strontium dialuminate (space group C2/c, monoclinic) was studied in r²SCAN0, where its formation energy from the elements equals -3.38 eV per atom. Within r²SCAN+rVV10, wurtzite gallium phosphide (space group P63mc, hexagonal) is found to have a formation energy from the elements of -0.51 eV per atom. Measurements on GaP (zincblende, F-43m) find a formation enthalpy of -100.4 kJ/mol, or -0.5203 eV/atom (298.15 K). BaGeTeO6 (space group P312, trigonal) was studied in HSE06, where its formation energy from the elements equals -1.83 eV per atom. Within r²SCAN, PtSmGe (space group Pnma, orthorhombic) is found to have a formation energy from the elements of -1.20 eV per atom. alpha-aluminum arsenate was studied in r²SCAN, where its formation energy from the elements equals -2.17 eV per atom. In experiments on it, the formation enthalpy is -1431.1 kJ/mol (298.15 K). Within r²SCAN, InPt4Sc3 (space group Pmma, orthorhombic) is found to have a formation energy from the elements of -1.16 eV per atom. Cs2TeOF4 (space group Cmcm, orthorhombic) was studied in r²SCAN+rVV10, where its formation energy from the elements equals -2.52 eV per atom. lanthanum copper oxytelluride (space group P4/nmm, tetragonal) was studied in r²SCAN, where its formation energy from the elements equals -2.09 eV per atom. La5Te7 (space group C2/m) was studied in r²SCAN, where its formation energy from the elements equals -1.85 eV per atom. GaTi3C (space group Cmcm, orthorhombic) was studied in r²SCAN, where its formation energy from the elements equals -0.76 eV per atom. Within rev-vdW-DF2, Cs2Sr(CO3)2 (space group R-3m) is found to have a formation energy from the elements of -2.11 eV per atom. Within vdW-DF-cx, As3Se2 (space group R-3m, rhombohedral) is found to have a formation energy from the elements of -0.04 eV per atom. SrSi4O9 (space group P321) was studied in r²SCAN, where its formation energy from the elements equals -3.06 eV per atom. Within r²SCAN+rVV10, MnSmCsSe3 (space group Cmcm, orthorhombic) is found to have a formation energy from the elements of -1.69 eV per atom. Within r²SCAN+rVV10, La4GeSbTe2 (space group P2/m, monoclinic) is found to have a formation energy from the elements of -1.62 eV per atom. Y2CaSe2S2 (space group Pnma, orthorhombic) was studied in r²SCAN+rVV10, where its formation energy from the elements equals -2.33 eV per atom. UNa2TeO7 (space group Imma, orthorhombic) was studied in r²SCAN, where its formation energy from the elements equals -2.23 eV per atom. Within optB86b-vdW, bismuth disulfide (space group C2/m, monoclinic) is found to have a formation energy from the elements of -0.35 eV per atom. Within r²SCAN+rVV10, wurtzite germanium carbide is found to have a formation energy from the elements of 0.34 eV per atom. Within r²SCAN+U, VNb4O12 (space group P1, triclinic) is found to have a formation energy from the elements of -2.85 eV per atom. CuVO3 (space group C2/c) was studied in HSE06, where its formation energy from the elements equals -1.77 eV per atom. Sn3Co3Li4Sb2O16 (space group Cm, monoclinic) was studied in r²SCAN+U+rVV10, where its formation energy from the elements equals -1.82 eV per atom. Ho3LiGe2O8F2 (space group C2/c, monoclinic) was studied in HSE06, where its formation energy from the elements equals -3.02 eV per atom. Sr6CdHfB6O18 (space group R-3, rhombohedral) was studied in r²SCAN, where its formation energy from the elements equals -3.00 eV per atom. Within r²SCAN, chalcopyrite lithium indium telluride is found to have a formation energy from the elements of -0.78 eV per atom. Si2Se (space group Pmmn, orthorhombic) was studied in HSE06+D3, where its formation energy from the elements equals -0.10 eV per atom. Zr3Ni3Sb4 (space group I-43d) was studied in r²SCAN, where its formation energy from the elements equals -0.72 eV per atom. Within r²SCAN, HgIn4Te3 (space group P2/c) is found to have a formation energy from the elements of -0.30 eV per atom. ErHPo (space group P-6m2) was studied in r²SCAN, where its formation energy from the elements equals -1.07 eV per atom. Within r²SCAN, Pt4La3 (space group R-3, rhombohedral) is found to have a formation energy from the elements of -1.23 eV per atom. Within r²SCAN, Pt2LaSi (space group Cmcm, orthorhombic) is found to have a formation energy from the elements of -1.24 eV per atom. Within r²SCANh, HgCaSi2P4 (space group I-4, tetragonal) is found to have a formation energy from the elements of -0.40 eV per atom.